Calculated properties

| crystal | space group | case | functional | remark | EA [eV] |
|---|---|---|---|---|---|
| CdSnAsSb | Cc | (010) face, t_film = 4.5 Å | r2SCAN+D3(BJ)-ATM | - | 4.17 |
| LaPTe | - | (010)-oriented slab, around 8 Å in thickness, indices relative to the ordered structure's axes, outermost Te exchanged for S | GGA-PBEsol | - | 3.78 |
| MgCd3S2Se2 | R3m | (11-20) face, t_film = 4.2 Å | r2SCAN+D3(BJ)-ATM | - | 3.54 |
| PbSnTe2 | R-3m | (11-20) face, t_film = 11.2 Å | r²SCAN | - | 4.26 |
| K2Ti2O5 | C2/m | (010) face, t_film = 3.8 Å | GGA-PBEsol | - | 1.20 |
| In4P2AsSb | P3m1 | (11-20) face, t_film = 4.3 Å | vdW-DF2 | - | 3.94 |
| FrTl2Cl3 | I4/mmm | (100) face, t_film = 4.7 Å | mBEEF | - | 1.80 |
| Cd2ZnS3 | P63mc | (10-10) face, t_film = 6.9 Å | r²SCAN | - | 3.99 |
| CuInS2 | - | (010)-oriented slab, around 8 Å in thickness, indices relative to the ordered structure's axes, outermost S exchanged for O | HSE06 | - | 3.97 |
| BeCdSe2 | Pmn21 | (100) face, t_film = 7.8 Å | GGA-PBEsol | - | 3.78 |
| LaAlWO6 | P312 | (11-20) surface, 10.1 Å film | SCAN+rVV10 | - | 4.05 |
| SbAsTe3 | C2/m | sheet, 1 layer | optB86b-vdW | - | 4.41 |
| Y2Cu2GeSn | P3m1 | (11-20) face, t_film = 4.4 Å | LDA | - | 3.36 |
| NaYSSe | R3m | (11-20) face, t_film = 6.0 Å | vdW-DF3-opt2 | - | 3.24 |
| ScTaCo2Bi2 | Pmn21 | (010) face, t_film = 8.6 Å | HSE06 | - | 3.81 |
| Ba2Se3 | P-1 | (001) face, t_film = 6.5 Å | r²SCAN | - | 2.13 |
| Rb5Cl4I | I4/mmm | (110) face, t_film = 10.1 Å | GGA-PBEsol | - | 1.42 |
| Sn2S3 | - | two-dimensional crystal | TPSS | - | 4.50 |
| Ag2GeS2Te | Imm2 | (100) face, t_film = 8.3 Å | HISS | - | 4.09 |
| SnSe3 | P21/m | (100) face, t_film = 16.8 Å | GGA-PBEsol | - | 4.45 |
| Tl2ZrSe3 | P21/m | (010) face, t_film = 8.0 Å | LDA | - | 3.74 |
| MnSbS2Cl | Pnma | (010) face, t_film = 3.8 Å | HSE06 | not the ground state | 3.65 |
| TlBr | Cmcm | two-dimensional crystal, 1 monolayer | LDA | - | 2.70 |
| ThCu2P2 | P-3m1 | (11-20) face, t_film = 4.0 Å | HSE06 | - | 2.65 |
| PbGe2Br6 | C2/m | two-dimensional crystal, 1 monolayer | HSE06 | - | 3.97 |
| BeP2 | C2/c | (001) surface, 3.7 Å film | HISS | - | 3.84 |
| CsPbAs | R3m | (010) surface, 15.3 Å film | HSE06 | - | 2.20 |
| RbCaBrI2 | P21/m | (010) face, t_film = 9.2 Å | GAM | - | 2.36 |
| LiAlH4 | I41/a | (001) face, t_film = 7.8 Å | r²SCAN | - | 1.95 |
| NaBaHgBi | F-43m | (110) face, t_film = 14.1 Å | HSE06 | - | 2.84 |
| InGa2Al2P5 | I-4m2 | (100) face, t_film = 7.8 Å | HSE06 | - | 3.98 |
| La3ScO6 | Amm2 | (010) surface, 14.0 Å film | r²SCAN | - | 1.46 |